| formula | case | functional | remark | zero-point correction to the transition-state energy (relative to the free gas and the empty glass) [eV] |
|---|---|---|---|---|
| amorphous Si36N22C28H54 (SiCN:H, [H] = 39 at.%) | reaction Si-H + H2 → Si-H + H2 of one molecule with one Si-H bond, at one 1.49 Å bond picked for a low transition state, with the attacked Si bonded to 1 H, 2 N and 1 C, and the leaving H to 1 Si | r2SCAN+rVV10 | the glass is a bond-switching model; other bonds change too; rough, as the saddle's unstable mode wasn't resolved | 0.06 |